DFT results

## amorphous HfO2 with 6.7 OH per nm², CF3C2H4SH adsorbed, 1.19 nm² cell
transition-state theory on HSE06-D3(BJ)//r2SCAN+rVV10 results
remark: not checked against measurements; one patch of a glass that a learned potential made
Arrhenius activation energy for molecular desorption (250 °C): 1.03 eV
150 °C rate constant for desorption as the intact molecule, as log10(k/s⁻¹): 6.4
250 °C rate constant for desorption as the intact molecule, as log10(k/s⁻¹): 8.8
350 °C rate constant for desorption as the intact molecule, as log10(k/s⁻¹): 10.3
450 °C rate constant for desorption as the intact molecule, as log10(k/s⁻¹): 11.5

## methylated amorphous SiO2 with 2.8 Si-CH3/nm² and 1.4 OH/nm² (model of SiOCH), bis(ethylcyclopentadienyl)ruthenium adsorbed on a full inhibitor layer of butyl(dimethylamino)dimethylsilane (bound by SiMe2(nBu)(NMe2) + H* → SiC6H15* + C2H7N; 0.7 per nm²), supercell area of 1.45 nm²
transition-state theory on r2SCAN+rVV10 results
remark: not checked against measurements; one patch of a glass that a learned potential made; the slab may have a lower form; with estimated vibrations
Arrhenius activation energy for molecular desorption (250 °C): 0.59 eV
log10 of the pre-exponential for desorption of the adsorbed molecule without reaction, in s⁻¹, at 250 °C: 18.2
150 °C rate constant for desorption as the intact molecule, as log10(k/s⁻¹): 11.2
250 °C rate constant for desorption as the intact molecule, as log10(k/s⁻¹): 12.6

## amorphous Al2O3 surface with an OH density of 7.2 nm⁻², MoCl5 adsorbed on a full inhibitor layer of HCOOH (bound by HCOOH + OH* → CHO2* + H2O; 4.5 per nm²), supercell area of 1.11 nm²
transition-state theory on r2SCAN+rVV10 results
remark: not checked against measurements; one patch of a glass that a learned potential made; the slab has a lower form; with estimated vibrations
Arrhenius activation energy for molecular desorption (400 °C): 1.32 eV
log10 of the pre-exponential for desorption of the adsorbed molecule without reaction, in s⁻¹, at 400 °C: 18.5
250 °C rate constant for desorption as the intact molecule, as log10(k/s⁻¹): 5.8
400 °C rate constant for desorption as the intact molecule, as log10(k/s⁻¹): 8.6
550 °C rate constant for desorption as the intact molecule, as log10(k/s⁻¹): 10.4

## amorphous Si3N4 with 4.3 NH2 and 4.3 NH per nm², carrying the product of N-H* + Mo(NtBu)2(NMe2)2 → N-Mo(NtBu)2(NMe2)* + HNMe2, H2 adsorbed, supercell area of 2.33 nm²
transition-state theory on optB88-vdW//r2SCAN+rVV10 results
remark: not checked against measurements; one patch of a glass that a learned potential made; the slab has a lower form
Arrhenius activation energy for molecular desorption (250 °C): 0.02 eV
150 °C rate constant for desorption as the intact molecule, as log10(k/s⁻¹): 12.6
250 °C rate constant for desorption as the intact molecule, as log10(k/s⁻¹): 12.7
350 °C rate constant for desorption as the intact molecule, as log10(k/s⁻¹): 12.7
450 °C rate constant for desorption as the intact molecule, as log10(k/s⁻¹): 12.7

## bare Ru(0001), iodoethane adsorbed, 1.01 nm² cell
transition-state theory on optB88-vdW//r2SCAN+rVV10 results
remark: not checked against measurements
Arrhenius activation energy for molecular desorption (250 °C): 1.29 eV
150 °C rate constant for desorption as the intact molecule, as log10(k/s⁻¹): 0.9
250 °C rate constant for desorption as the intact molecule, as log10(k/s⁻¹): 3.9
350 °C rate constant for desorption as the intact molecule, as log10(k/s⁻¹): 5.9
450 °C rate constant for desorption as the intact molecule, as log10(k/s⁻¹): 7.3

## bare TiN(100), MoOF4 adsorbed on a full inhibitor layer of acetylacetone (enol) (bound by Hacac → C5H7O2* + ½ H2; 3.4 per nm²), 1.78 nm² cell
transition-state theory on rev-vdW-DF2//r2SCAN+rVV10 results
remark: not checked against measurements; each molecule is taken to wait as the bound ion; its electronic state is in doubt; the adsorbed precursor is ionized, so this holds only at about one per cell; with estimated vibrations
Arrhenius activation energy for molecular desorption (400 °C): 1.29 eV
250 °C rate constant for desorption as the intact molecule, as log10(k/s⁻¹): 3.5
400 °C rate constant for desorption as the intact molecule, as log10(k/s⁻¹): 6.3
550 °C rate constant for desorption as the intact molecule, as log10(k/s⁻¹): 8.0

## clean (110) facet of W, Hf(NO3)4 adsorbed on a full inhibitor layer of acetic acid (bound by AcOH → C2H3O2* + ½ H2; 7.4 per nm²), less one molecule per cell,, supercell area of 1.48 nm²
transition-state theory on rev-vdW-DF2//r2SCAN+rVV10 results
remark: not checked against measurements; the adsorbed precursor is ionized, so this holds only at about one per cell; with estimated vibrations
Arrhenius activation energy for molecular desorption (250 °C): 0.93 eV
150 °C rate constant for desorption as the intact molecule, as log10(k/s⁻¹): 6.6
250 °C rate constant for desorption as the intact molecule, as log10(k/s⁻¹): 8.7
350 °C rate constant for desorption as the intact molecule, as log10(k/s⁻¹): 10.1

## amorphous TiO2 surface with an OH density of 4.1 nm⁻², tetrakis(dimethylamido)titanium adsorbed on a full inhibitor layer of butanethiol (bound by BuSH + OH* → C4H9S* + H2O; 2.7 per nm²), supercell area of 1.46 nm²
transition-state theory on optB88-vdW//r2SCAN+rVV10 results
remark: not checked against measurements; one patch of a glass that a learned potential made; with estimated vibrations
Arrhenius activation energy for molecular desorption (250 °C): 1.51 eV
150 °C rate constant for desorption as the intact molecule, as log10(k/s⁻¹): 6.3
250 °C rate constant for desorption as the intact molecule, as log10(k/s⁻¹): 9.8
350 °C rate constant for desorption as the intact molecule, as log10(k/s⁻¹): 12.1

## clean (111) facet of Cu, RuO4 adsorbed on a full inhibitor layer of benzenethiol (bound by PhSH → C6H5S* + ½ H2; 5.4 per nm²), less one molecule per cell,, supercell area of 1.48 nm²
transition-state theory on optB88-vdW//r2SCAN+rVV10 results
remark: not checked against measurements; it binds more strongly between the inhibitors; the adsorbed precursor is ionized, so this holds only at about one per cell; with estimated vibrations
Arrhenius activation energy for molecular desorption (250 °C): 0.73 eV
150 °C rate constant for desorption as the intact molecule, as log10(k/s⁻¹): 6.7
250 °C rate constant for desorption as the intact molecule, as log10(k/s⁻¹): 8.4
350 °C rate constant for desorption as the intact molecule, as log10(k/s⁻¹): 9.5

## bare Mo(110), trimethylindium adsorbed on a full inhibitor layer of aniline (bound by aniline → C6H6N* + ½ H2; 2.6 per nm²), 1.54 nm² cell
transition-state theory on optB88-vdW//r2SCAN+rVV10 results
remark: not checked against measurements; its electronic state is in doubt; with estimated vibrations
Arrhenius activation energy for molecular desorption (250 °C): 0.72 eV
150 °C rate constant for desorption as the intact molecule, as log10(k/s⁻¹): 7.7
250 °C rate constant for desorption as the intact molecule, as log10(k/s⁻¹): 9.4
350 °C rate constant for desorption as the intact molecule, as log10(k/s⁻¹): 10.5

## bare Si0.5Ge0.5(100), with buckled dimers (p(2×2)), SiH4 adsorbed, 1.22 nm² cell
transition-state theory on optB88-vdW//r2SCAN+rVV10 results
remark: not checked against measurements; one random arrangement of the alloy
Arrhenius activation energy for molecular desorption (250 °C): 0.29 eV
150 °C rate constant for desorption as the intact molecule, as log10(k/s⁻¹): 11.3
250 °C rate constant for desorption as the intact molecule, as log10(k/s⁻¹): 12.0
350 °C rate constant for desorption as the intact molecule, as log10(k/s⁻¹): 12.4
450 °C rate constant for desorption as the intact molecule, as log10(k/s⁻¹): 12.7